DFT results

We ran r2SCAN+D4 on alpha-GeTe in R3m and found that its density is 5.94 g/cm^3. When it is measured, the density is 6.14 g/cm³.

When AlInP$_{2}$(112) [P$\bar{4}$m2] [zincblende (110)] on CaNb$_{2}$O$_{6}$(100) [Pbcn] is calculated with r2SCAN+rVV10, the work of separation (WoS) is 0.736 J/m^2, the smallest cross-interface atomic separation is 1.81 angstrom and the potential step due to the interface dipole is 3.27 eV.

We ran r2SCAN+rVV10 with HSE06 band edges on an Al(111) [Fm$\bar{3}$m]/MgCN$_{2}$(01$\bar{1}$2) [R$\bar{3}$m] stack (remark: this method failed a lab check: a barrier's change between two metals on one substrate) and found that its barrier height Φ$_{Bn}$ is 2.29 eV and its barrier height Φ$_{Bp}$ is 2.74 eV.

We ran r2SCAN+rVV10 with HSE06 band edges on WSSe on In2Se3-tet and found that its CBO (WSSe relative to In$_{2}$Se$_{3}$-tet) is 0.645 eV.

We ran r2SCAN with HSE06 band edges on Zn on ZnTe(110) (remark: this method failed a lab check: a barrier's change between two contacts on one III–V crystal; this method failed a lab check: a barrier's change between two nitrides or other such compounds on Si or Ge) and found that its barrier height Φ$_{Bn}$ is 1.11 eV and its barrier height Φ$_{Bp}$ is 0.848 eV.

We ran r2SCAN+rVV10 on Fm-3m GeTe(111) on I4/mmm Li2CN2(100) and found that its work of separation (WoS) is 0.274 J/m^2, its smallest cross-interface atomic separation is 2.34 angstrom and its potential step due to the interface dipole is 0.743 eV.

When the TlAsS$_{2}$(001) [P2$_{1}$/c]/BaSnO$_{3}$(100) [Pm$\bar{3}$m] interface is calculated with r2SCAN+rVV10 with HSE06 band edges, the VBO (TlAsS$_{2}$ relative to BaSnO$_{3}$) is 1.42 eV and the CBO (TlAsS$_{2}$ relative to BaSnO$_{3}$) is 0.995 eV.

When PdCoO$_{2}$(01$\bar{1}$5) [R$\bar{3}$m] on Sr$_{3}$GeO(010) [Pnma] is calculated with r2SCAN+rVV10, the smallest cross-interface atomic separation is 1.93 angstrom.

We ran r2SCAN+rVV10 with HSE06 band edges on the K$_{2}$Se$_{3}$(100) [Cmc2$_{1}$]/YF$_{3}$(010) [Pnma] interface and found that its VBO (K$_{2}$Se$_{3}$ relative to YF$_{3}$) is 5.18 eV and its CBO (K$_{2}$Se$_{3}$ relative to YF$_{3}$) is -3.65 eV.

We ran r2SCAN+rVV10 on TiSi$_{2}$(001) [Cmcm] on SrZn$_{2}$As$_{2}$(10$\bar{1}$1) [P$\bar{3}$m1] (remark: this method failed a lab check: work of separation) and found that its work of separation (WoS) is 1.02 J/m^2.

We ran r2SCAN+rVV10 on BaGeF$_{6}$(01$\bar{1}$2) [R$\bar{3}$m] on LaSb$_{5}$O$_{12}$(10$\bar{1}$4) [R$\bar{3}$m] and found that its work of separation (WoS) is 0.666 J/m^2, its smallest cross-interface atomic separation is 2.26 angstrom and its potential step due to the interface dipole is -1.21 eV.

We ran r2SCAN+rVV10 with HSE06 band edges on the RbLaSe$_{2}$(0001) [R$\bar{3}$m]/InSe(0001) [P6$_{3}$/mmc] interface and found that its VBO (RbLaSe$_{2}$ relative to InSe) is 1.21 eV and its CBO (RbLaSe$_{2}$ relative to InSe) is 2.96 eV.

We ran r2SCAN+rVV10 on Pm-3m TiRu(110) on P4/mmm CoPt(100) and found that its work of separation (WoS) is 4.73 J/m^2, its smallest cross-interface atomic separation is 2.50 angstrom and its work function difference (TiRu minus CoPt) is -0.108 eV.

When 8H-ZnS in P6$_{3}$mc is calculated with DFT-r2SCAN, the magnetic moment is 0.00 μB per atom.

We ran r2SCAN+rVV10 on an Au(111) coating on LaScO$_{3}$(100) (remark: this method failed a lab check: a work of adhesion's change between two substrates) and found that its interfacial cleavage energy is 0.930 J/m^2, its interfacial work of adhesion (bounded above by 2γ of the metal) is 0.932 J/m^2 and its angle of contact is 104 degrees.

When R-3c MgCO3(10-14) on R-3c FeBO3(10-14) is calculated with r2SCAN+rVV10, the work of separation (WoS) is 1.69 J/m^2, the smallest cross-interface atomic separation is 2.05 angstrom and the potential step due to the interface dipole is -0.495 eV.

We ran r2SCAN+rVV10 on Mo(110) [Im$\bar{3}$m] on YScO$_{3}$(001) [Pnma], lattice match 2 (remark: this method failed a lab check: work of separation) and found that its work of separation (WoS) is 2.20 J/m^2.

When a LuIr$_{2}$(111) [Fd$\bar{3}$m]/CaIn$_{2}$P$_{2}$(0001) [P6$_{3}$/mmc] stack is calculated with r2SCAN+rVV10 with HSE06 band edges (remark: this method failed a lab check: a barrier's change between two metals on one substrate), the barrier height Φ$_{Bn}$ is 1.15 eV and the barrier height Φ$_{Bp}$ is -0.00491 eV.

We ran r2SCAN+rVV10 on Gd$_{2}$Ti$_{2}$O$_{7}$(100) [Fd$\bar{3}$m] on LiZnN(100) [F$\bar{4}$3m] and found that its work of separation (WoS) is 1.84 J/m^2, its smallest cross-interface atomic separation is 1.82 angstrom and its potential step due to the interface dipole is -0.144 eV.

We ran r2SCAN+rVV10 with HSE06 band edges on the CuBSe$_{2}$(110) [I$\bar{4}$2d]/MoTe$_{2}$(0001) [P6$_{3}$/mmc] interface, lattice match 2 and found that its VBO (CuBSe$_{2}$ relative to MoTe$_{2}$) is -0.421 eV and its CBO (CuBSe$_{2}$ relative to MoTe$_{2}$) is 0.716 eV.

When the ZrGe$_{2}$/CdSe(10$\bar{1}$0) metal-semiconductor junction is calculated with DFT-r2SCAN, the areal energy density of the interface is -0.246 J/m^2.

We ran r2SCAN+rVV10 on LaSF(001) [P4/nmm] on InGaAs$_{2}$(100) [P$\bar{4}$m2] [zincblende (110)] and found that its work of separation (WoS) is 0.698 J/m^2, its smallest cross-interface atomic separation is 2.68 angstrom and its potential step due to the interface dipole is -0.229 eV.

When RuAl(110) on ZrO2(−111) (baddeleyite structure) is calculated with r2SCAN+rVV10, the separation between the metal and substrate slabs is 1.35 angstrom.

We ran DFT-r2SCAN on PbLa$_{3}$ in Pm$\bar{3}$m and found that its density is 7.88 g/cm^3, its decomposition energy ΔE$_{d}$ (compound minus competing phases) is 14 meV/atom, its energy of cohesion is 4.14 eV atom⁻¹ and its density of states at the Fermi level is 1.10 per eV per atom.